Calculated properties

Compound	System	Method	Remark	Result
am-InGaZnO<sub>4</sub>	O atom (bonded to 4 Zn; 3.64 Å from the defect) at interstitial H (charge +1; as a hydroxyl; nearest metals Zn at 2.3 Å, Zn at 2.5 Å, In at 2.5 Å, In at 2.6 Å and In at 2.8 Å)	LAK on r2SCAN geometries	such values missed their lab check; a learned potential made the glass	quadrupole coupling C_Q of ¹⁷O -2.51 MHz
amorphous multicomponent oxide with In, Ga and Zn cations in a mole ratio of 2:1:1	O atom (bonded to 2 In and 1 Ga; 3.38 Å from the defect) at interstitial H (charge -1; as H on metal; nearest metals In at 1.9 Å, In at 1.9 Å, In at 2.9 Å, Zn at 3.3 Å and Ga at 3.4 Å)	r2SCAN meta-GGA	such values missed their lab check; a learned potential made the glass; usually not the lowest form at this charge	quadrupole coupling C_Q of ¹⁷O 3.22 MHz; field-gradient asymmetry η 0.49
amorphous In-Ga oxide (In:Ga = 2:1)	O atom (bonded to 2 In and 2 Ga at 1.87 to 2.62 Å), defect-free, quenched sample 2	HSE06 on r2SCAN geometries	such values missed their lab check; a learned potential made the glass	quadrupole coupling C_Q of ¹⁷O -3.20 MHz
amorphous multicomponent oxide with In, Ga and Zn cations in a mole ratio of 4:2:3	O atom (bonded to 1 In and 2 Ga at 1.86 to 2.17 Å), no defects, quench #2	HSE06 on r2SCAN geometries	such values missed their lab check; a learned potential made the glass	quadrupole coupling C_Q of ¹⁷O 4.71 MHz
amorphous Ga2O3	O atom (bonded to 3 Ga at 1.82 to 2.01 Å) (the lower in coupling of 2 such), defect-free, quenched sample 4	r2SCAN with semicore states	such values missed their lab check; a learned potential made the glass	quadrupole coupling C_Q of ¹⁷O 5.69 MHz